Simulation summary

InSrS2Cl (C2/m, No. 12)
functional: r²SCAN+SOC
electron effective mass: 0.35 m_0

PbSb2O6-type calcium metaantimonate (P-31m, No. 162)
functional: rev-vdW-DF2
electron effective mass: 0.39 m_0

In4Al4PAs7 (R3m)
functional: AM05
electron effective mass: 0.05 m_0

ZnBe3Se3Te (Pm, No. 6)
functional: r²SCAN
electron effective mass: 0.41 m_0

NbNaCs2Se4 (I-42m, No. 121)
functional: MS1
electron effective mass: 0.88 m_0

AgYNa2Br6 (R3, No. 146)
functional: LDA
electron effective mass: 0.37 m_0

Ca2TiSnO6 (Fm-3m)
functional: mBEEF
remark: doubtful
electron effective mass: 2.56 m_0

SnSrN2 (I-42d, No. 122)
functional: PBEsol+D3(BJ)-ATM
electron effective mass: 0.23 m_0

Au2BaO2 (I41/amd, No. 141)
functional: r²SCAN
electron effective mass: 0.34 m_0

AlGaIn2O6 (P-6m2, No. 187)
functional: mTASK
electron effective mass: 0.29 m_0

Ag3VS3Se (R3m)
functional: PBEsol
remark: doubtful
electron effective mass: 4.08 m_0

PbMgS2 (C2/m, No. 12)
functional: r²SCAN
electron effective mass: 0.32 m_0

K2NaLiZn2Te4 (C222)
functional: r²SCAN
electron effective mass: 0.20 m_0

Zn3MgSe2Te2 (Amm2, No. 38)
functional: HSE06
electron effective mass: 0.15 m_0

In2Sc3BiN6 (P3m1, No. 156)
functional: SOGGA
electron effective mass: 0.43 m_0

TiHf2S3Se3 (R3, No. 146)
functional: PBEsol
remark: doubtful: the gap is so narrow that the bands may be inverted
electron effective mass: 0.57 m_0

InGeTe3 (P-31m, No. 162)
functional: BEEF-vdW
electron effective mass: 0.08 m_0

B4P2AsSb (P-4m2, No. 115)
functional: GFN1-xTB (tight binding)
electron effective mass: 0.50 m_0

ZrK2H6 (P-62m, No. 189)
functional: r²SCAN
electron effective mass: 1.51 m_0

AlSiO3 (P-31m, No. 162)
functional: PBEsol+D3(BJ)
electron effective mass: 1.18 m_0

SnZn3Se4 (I-42m, No. 121)
functional: TASK
electron effective mass: 0.34 m_0

Sc2H2IBr3 (P3m1, No. 156)
functional: TASK
remark: doubtful
electron effective mass: 5.30 m_0

PbGe2SSeTe (I4mm, No. 107)
functional: GAM
electron effective mass: 0.48 m_0

Ba4Zn2SbAsBi2 (Cm)
functional: r²SCAN
remark: doubtful: the gap is so narrow that the bands may be inverted
electron effective mass: 0.68 m_0